Formula  Space group  Theory  Average volume per atom [Å3/atom]
Ta2NbWC2  P3m1  r2SCAN  13.5